KNa<sub>3</sub>Li<sub>4</sub>(O<sub>2</sub>)<sub>4</sub> [P-3m1, No. 164] by HSE06, on the structure from r2SCAN => ε<sub>∞</sub> (HSE06) 2.43
Cs4Si4Te3Se7 [Cc], (100) surface by r2SCAN+rVV10 => surface energy per unit area 0.2 J/m2
Zr3W2N8 [Cmce] by r²SCAN => calculated density 7.15 g/cm^3, cohesive energy per atom 6.61 eV atom⁻¹
platinum disulphide [R-3m, No. 166], gap: HSE06, wavelength: 589, thickness: 500 by r2SCAN with independent particles and HSE06's gap, where absorption reaches 1 per μm (remark: by direct transitions alone, 0.48 eV above the indirect gap) => threshold energy hν for an absorption coefficient of 1 per micron 1.92 eV
Cs<sub>4</sub>SnBr<sub>6</sub> [R-3c, No. 167] by r²SCAN => ΔE<sub>f</sub> -1.7 eV atom⁻¹
ZrTa<sub>3</sub>NbN<sub>6</sub> [P6<sub>3</sub>22, No. 182] by r²SCAN => computed E<sub>g</sub> 0.0 eV
NiAs-type scandium monotelluride, spin-orbit: if heavy by Eliashberg theory (on r2SCAN's linear response, with PBEsol's spin-orbit correction) => superconducting critical temperature T<sub>c</sub> (isotropic Migdal–Eliashberg, r2SCAN, with any spin–orbit coupling correction) 0.0 K, superconducting transition temperature from anisotropic Eliashberg theory in r2SCAN, including any correction for spin-orbit coupling 0.0 K, electron-phonon coupling strength from r²SCAN with any correction for spin-orbit interaction 0.34, logarithmic average phonon frequency ω<sub>log</sub> in r2SCAN, including any spin-orbit correction 14.7 meV, r2SCAN electronic specific heat coefficient γ, including any spin-orbit correction 4.24 mJ/(mol K²), electron–phonon coupling constant times mean square phonon energy (r2SCAN, including any spin–orbit correction) 105 meV²
YRe<sub>4</sub>Si<sub>2</sub> [Cmmm, No. 65] by r2SCAN+rVV10 => compression modulus 198 GPa